| Crystal | Symmetry | Case | Theory | Remark | Result |
|---|---|---|---|---|---|
| amorphous Ga-Zn-O with Ga:Zn = 1:2 | - | O atom (bonded to 1 Ga and 3 Zn; 2.24 Å from the defect) at interstitial H (charge -1; as a hydroxyl; nearest metals Zn at 2.2 Å, Zn at 2.4 Å, Zn at 2.4 Å, Zn at 2.4 Å and Zn at 2.7 Å) | r2SCAN | not checked against measurements; a learned potential made the glass; metals trap two of the electrons, and in HSE06 such forms are almost never as stable as charge +1; includes a lasting rearrangement of the glass; without the cell's charged background, about 0.2 eV higher per unit of positive charge; with the core hole its sign may differ | ΔE_B(O 1s, initial state) with respect to the pristine-film O average 0.62 eV; O 1s binding energy shift in the initial-state approximation, relative to the same atom without the defect 0.23 eV |
| 4H-silicon carbide | P63mc | B–vacancy complex (BSi–VC), 4H polytype, charge 0, Cs symmetry, local vibrational mode: the 2nd highest of 2, mostly of atoms other than the defect's B, in a phonon gap | r2SCAN | its lab check passed, but had no case like this | harmonic wavenumber 706 cm^-1; harmonic vibrational frequency with the defect's ¹¹B replaced by ¹⁰B 707 cm^-1; harmonic vibrational frequency with carbon-13 substituted for carbon-12 at a neighbouring site 1.65 Å from the defect's boron atom 699 cm^-1 |